First-principles data

- AlGa3O6 (No. 8): PBE B0 164 GPa
- hcp rhodium(0001) slab, 6.5 Å film: PBEsol density of states within about 0.2 eV of the Fermi energy 2.079 states/eV per atom
- PdNi (R-3m): LDA density of states within about 0.4 eV of the Fermi energy 1.511 states/eV per atom, spin polarisation in the vicinity of the Fermi level -52.72 %, highest spin moment of any atom 0.759 Bohr magnetons
- HfZrSi2O8 (No. 82), neutral Si-site vacancy (site 2 of 2), 24-atom cell, from the pure elements: PBE (remark: doubtful: it includes the strain energy of another functional's geometry) formation energy E_f 13.4 eV
- Ti2ZnSn(110) slab (No. 47), 9.5 Å film: PBEsol density of states within about 0.2 eV of the Fermi energy 1.085 states/eV per atom
- HfTiS2Se2 (No. 6): PBE+D3(BJ) length of lattice vector a 5.824 Å, lattice parameter b 3.545 Å, lattice parameter c 6.137 Å, crystal density 5.878 g/cm³, mean NN distance 2.491 Å, lattice angle β of the conventional cell 90.07 degrees
- Au2O (Pn-3m), neutral Au vacancy, 24-atom cell: MS2 calculated energy separation between the highest filled and lowest empty states 0.000 eV
- CdHgS2 (P3m1), (11-20) surface, 6.2 Å film: PW91 ionisation energy 6.0 eV
- Mg4ZnS5(100) slab (No. 12), 5.3 Å film: PBE conduction band minimum below the vacuum level 3.5 eV
- NiFe(11-20) slab (No. 166), 7.4 Å film: PBEsol density of states within about 0.2 eV of the Fermi energy 1.043 states/eV per atom, spin polarisation in the vicinity of the Fermi level -66.44 %, highest spin moment of any atom 2.911 Bohr magnetons
- Mg5ZnO6 (Cmmm), (010) surface, 12.7 Å film: LDA conduction band minimum below the vacuum level 2.3 eV
- MnFeCo2 (P4mm), (110) surface, 6.9 Å film: PBEsol (remark: doubtful) vacuum work function 4.7 eV